Crystal  Symmetry  Case  Method  Remark  Result  measured
Fr2ScInI6  Fm-3m  -  r2SCAN+D3(BJ)-ATM  -  one-third of the trace of the high-frequency dielectric tensor 4.542; polarization-averaged long-wavelength refractive index 2.131; linear birefringence (e-ray index minus o-ray index) 0.000  -
BaO₂Sr  P4/mmm  -  GGA-PBEsol  -  one-third of the trace of the high-frequency dielectric tensor 4.091; polarization-averaged long-wavelength refractive index 2.023; linear birefringence (e-ray index minus o-ray index) 0.000  -
BaSrCa2Zn2Te6  Amm2  -  r2SCAN+D3(BJ)  -  one-third of the trace of the high-frequency dielectric tensor 6.558; polarization-averaged long-wavelength refractive index 2.561  -
CoCs₂FS₂  P-3m1  -  GGA-PBEsol  doubtful  one-third of the trace of the high-frequency dielectric tensor 9.548; polarization-averaged long-wavelength refractive index 3.090  -
wurtsalt N₂ZnZr  -  -  PBEsol+U  -  one-third of the trace of the high-frequency dielectric tensor 8.650; polarization-averaged long-wavelength refractive index 2.941; linear birefringence (e-ray index minus o-ray index) -0.360  -
AsAu₂S₄Sb  P1  -  r2SCAN meta-GGA  -  one-third of the trace of the high-frequency dielectric tensor 8.038; polarization-averaged long-wavelength refractive index 2.835  -
BaPtSO6  P312  -  AM05  -  one-third of the trace of the high-frequency dielectric tensor 4.652; polarization-averaged long-wavelength refractive index 2.157; linear birefringence (e-ray index minus o-ray index) -0.468  -
Au₂BeS₄Sn  I-4  -  AK13  doubtful  one-third of the trace of the high-frequency dielectric tensor 8.346; polarization-averaged long-wavelength refractive index 2.889  -
CsRbGa2O4  I-4  -  AM05  -  one-third of the trace of the high-frequency dielectric tensor 3.377; polarization-averaged long-wavelength refractive index 1.838; linear birefringence (e-ray index minus o-ray index) -0.022  -
Be₄O₃Se  P-43m  -  r2SCAN meta-GGA  -  one-third of the trace of the high-frequency dielectric tensor 3.871; polarization-averaged long-wavelength refractive index 1.968; linear birefringence (e-ray index minus o-ray index) 0.000  -
Br₆PbSrTl₂  R3  -  GGA-PBEsol  -  one-third of the trace of the high-frequency dielectric tensor 4.054; polarization-averaged long-wavelength refractive index 2.014; linear birefringence (e-ray index minus o-ray index) -0.039  -
HfO₆Pb₂Sn  Imm2  -  PBEsol+U  -  one-third of the trace of the high-frequency dielectric tensor 5.615; polarization-averaged long-wavelength refractive index 2.369  -
Al₂CaGe₂O₈  P-3  -  r2SCAN meta-GGA  -  one-third of the trace of the high-frequency dielectric tensor 2.701; polarization-averaged long-wavelength refractive index 1.644; linear birefringence (e-ray index minus o-ray index) -0.001  Al2CaGe2O8 (phase not stated): refractive index 1.641 (at 589 nm, least principal value)
AuC₂K  P4₂/mmc  -  r2SCAN meta-GGA  -  one-third of the trace of the high-frequency dielectric tensor 3.962; polarization-averaged long-wavelength refractive index 1.990; linear birefringence (e-ray index minus o-ray index) -0.367  -
AgLaSe₃Sr  C2/m  -  r2SCAN meta-GGA  -  one-third of the trace of the high-frequency dielectric tensor 6.635; polarization-averaged long-wavelength refractive index 2.576  -
InMgRhTi  F-43m  -  GGA-PBEsol  doubtful  one-third of the trace of the high-frequency dielectric tensor 24.96; polarization-averaged long-wavelength refractive index 4.996  -
In2PbI6  R3  -  r2SCAN meta-GGA  -  one-third of the trace of the high-frequency dielectric tensor 5.308; polarization-averaged long-wavelength refractive index 2.304  -
beta-yttrium pyrosilicate  -  -  GGA-PBEsol  -  one-third of the trace of the high-frequency dielectric tensor 3.284; polarization-averaged long-wavelength refractive index 1.812  Y2Si2O7 (phase not stated): refractive index 1.738 (at 589 nm, middle principal value)
LaNbSe₄  I4₁/a  -  r2SCAN+D3(BJ)  doubtful  one-third of the trace of the high-frequency dielectric tensor 9.091; polarization-averaged long-wavelength refractive index 3.015  -
Ac₄I₂N₂SeTe  Cm  -  GGA-PBEsol  doubtful  one-third of the trace of the high-frequency dielectric tensor 6.659; polarization-averaged long-wavelength refractive index 2.580  -
magnesium thioaluminate  P-42m  -  r2SCAN+D3(BJ)  -  one-third of the trace of the high-frequency dielectric tensor 4.235; polarization-averaged long-wavelength refractive index 2.058; linear birefringence (e-ray index minus o-ray index) -0.067  -
Cd₂MgSe₄Zn  Pm  pressure: 0.5 GPa  GGA-PBEsol  doubtful  one-third of the trace of the high-frequency dielectric tensor 6.668; polarization-averaged long-wavelength refractive index 2.582  -
FrH₃Rb₂  P-3m1  -  r2SCAN meta-GGA  -  one-third of the trace of the high-frequency dielectric tensor 2.847; polarization-averaged long-wavelength refractive index 1.687; linear birefringence (e-ray index minus o-ray index) -0.002  -
CuGaMg₂Se₄  I-42m  -  GGA-PBEsol  doubtful  one-third of the trace of the high-frequency dielectric tensor 7.288; polarization-averaged long-wavelength refractive index 2.700  -